Calculated properties

* proton bound to O at the 180° domain wall on (100) in tetragonal PbTiO3, a and b constrained to SrTiO<sub>3</sub> substrate values, total defect charge q = +1, defect at x, y, z = (0.5, 0.5, 0) in the non-polar parent phase cell, one per 65 Å² of wall area, no bowing or kinks during wall motion: HSE06 on r²SCAN+rVV10 geometries (remark: not checked against measurements; may not be converged with the cell's length) pristine-wall migration barrier for the same area of wall 0.402 eV
* In-Ga-Zn oxide (amorphous, 5:1:3 metal atomic ratio), Ga atom (bonded to 4 O; 3.24 Å from the defect) at an O vacancy holding one H (charge -1; as H on metal; the missing O was bonded to 1 Ga and 2 Zn; nearest metals Zn at 2.0 Å, Zn at 2.0 Å, Ga at 2.1 Å, In at 2.6 Å and Ga at 3.3 Å): HSE06 on r²SCAN geometries (remark: such values missed their lab check; a learned potential made the glass; metals trap two of the electrons, and in HSE06 such forms are almost never as stable as charge +1) ⁷¹Ga quadrupolar coupling constant C_Q -10.0 MHz
* dissociation of adsorbed RuF<sub>2</sub> into adsorbed RuF and F on Ru(0001): harmonic transition-state theory on rev-vdW-DF2 (remark: this method missed its lab check on barriers) log10 of the forward rate constant in s⁻¹ at 200 °C 11.4, log10 of the forward rate constant in s⁻¹ at 300 °C 11.7, log10 of the forward rate constant in s⁻¹ at 400 °C 11.9, log10 k<sub>b</sub> (s⁻¹ per site, unit coverages) at 300 °C 7.8
* GaInO<sub>4</sub>Zn (P2/m), Zn-on-Ga antisite defect paired with a missing O atom, +1 charge state, Ga and Zn arranged in ordered rows, O site with distances O–Ga 1.88–2.15 Å (×2) and O–Zn 1.97 Å (×2): DFT (r2SCAN) Bader atomic charge at a single Zn site (distance to defect centre: 1.1 Å) 1.28 e, Bader atomic charge at a single O site (distance to defect centre: 2.0 Å) -1.29 e, Bader atomic charge at a single O site (distance to defect centre: 2.2 Å) -1.28 e, O Bader charge (mean of 2 atoms, 2.5 Å from defect centre) -1.29 e, Bader atomic charge at a single Ga site (distance to defect centre: 2.7 Å) 1.87 e, Zn Bader charge (mean of 2 atoms, 2.9 Å from defect centre) 1.28 e